Simulation summary

We ran r2SCAN on MnPF (space group P-1, no. 2) and found that its mean on-site force constant Φ_ii of Mn is 124 N/m, its mean on-site force constant Φ_ii of P is 145 N/m and its mean on-site force constant Φ_ii of F is 81 N/m.
When the strontium titanium ruthenium oxide Sr₆TiRu₂O₁₂ (space group C2/m, no. 12) is calculated with r2SCAN, the mean on-site force constant Φ_ii of Sr is 108 N/m, the mean on-site force constant Φ_ii of Ti is 297 N/m, the mean on-site force constant Φ_ii of Ru is 533 N/m and the mean on-site force constant Φ_ii of O is 164 N/m.
When Li₁₂Na₂KCsSi₄O₁₆ (space group I4/m, no. 87) is calculated with r2SCAN, the mean on-site force constant Φ_ii of Cs is 66 N/m, the mean on-site force constant Φ_ii of K is 66 N/m, the mean on-site force constant Φ_ii of Na is 51 N/m, the mean on-site force constant Φ_ii of Li is 80 N/m, the mean on-site force constant Φ_ii of Si is 745 N/m and the mean on-site force constant Φ_ii of O is 263 N/m.
We ran r2SCAN on the copper magnesium vanadium oxide CuMgVO₄ (space group Cmcm, no. 63) and found that its mean on-site force constant Φ_ii of Cu is 71 N/m, its mean on-site force constant Φ_ii of Mg is 133 N/m, its mean on-site force constant Φ_ii of V is 697 N/m and its mean on-site force constant Φ_ii of O is 231 N/m.
When Al₃O₃N (space group R-3m, no. 166) is calculated with r2SCAN, the mean on-site force constant Φ_ii of Al is 342 N/m, the mean on-site force constant Φ_ii of O is 269 N/m and the mean on-site force constant Φ_ii of N is 405 N/m.
When the indium aluminum nitride In₂AlN₃ (space group Cmc2₁, no. 36) is calculated with r2SCAN, the mean on-site force constant Φ_ii of In is 242 N/m, the mean on-site force constant Φ_ii of Al is 325 N/m and the mean on-site force constant Φ_ii of N is 262 N/m.
When the calcium iridium fluoride CaIrF₆ (space group R-3, no. 148) is calculated with r2SCAN, the mean on-site force constant Φ_ii of Ca is 132 N/m, the mean on-site force constant Φ_ii of Ir is 822 N/m and the mean on-site force constant Φ_ii of F is 126 N/m.
When Ba3AlF9 (space group Pnma) is calculated with r2SCAN, the mean on-site force constant Φ_ii of Ba is 110 N/m, the mean on-site force constant Φ_ii of Al is 404 N/m and the mean on-site force constant Φ_ii of F is 101 N/m.
When the strontium nitride Sr₃N₂ (space group R-3, no. 148) is calculated with r2SCAN, the mean on-site force constant Φ_ii of Sr is 99 N/m and the mean on-site force constant Φ_ii of N is 81 N/m.
We ran r²SCAN+rVV10 on the sodium samarium telluride NaSmTe₂ (space group R-3m, no. 166) and found that its mean on-site force constant Φ_ii of Na is 24 N/m, its mean on-site force constant Φ_ii of Sm is 96 N/m and its mean on-site force constant Φ_ii of Te is 76 N/m.
We ran r²SCAN+U on the barium nickel iron oxide BaNi₃FeO₈ (space group C2/m, no. 12) and found that its mean on-site force constant Φ_ii of Ba is 79 N/m, its mean on-site force constant Φ_ii of Ni is 510 N/m, its mean on-site force constant Φ_ii of Fe is 254 N/m and its mean on-site force constant Φ_ii of O is 227 N/m.
We ran r2SCAN on Ga₄CdP₄S (space group R3m, no. 160) and found that its mean on-site force constant Φ_ii of Cd is 106 N/m, its mean on-site force constant Φ_ii of Ga is 167 N/m, its mean on-site force constant Φ_ii of P is 197 N/m and its mean on-site force constant Φ_ii of S is 147 N/m.